Simulation summary

Compound & Case & Method & Remark & Ga 1s XPS binding energy shift (initial-state approximation) referenced to the mean of all Ga sites in the defect-free film [eV] & Defect-induced initial-state shift in the Ga 1s binding energy of the same atom [eV] \\
\hline
non-crystalline InGaZnO4 & Ga atom (with a share of the trapped electrons; neighbours O at 1.84, 1.88 and 1.96 Å; nearest metal Zn at 2.66 Å; 1.52 Å from the defect) at an O vacancy (charge 0; the missing O was bonded to 1 In, 1 Ga and 2 Zn; nearest metals Ga at 1.5 Å, Zn at 1.7 Å, In at 2.3 Å, Zn at 2.6 Å and Zn at 3.3 Å) & r2SCAN meta-GGA & not checked against measurements; a learned potential made the glass; with the core hole its sign may differ & -0.07 & 0.06 \\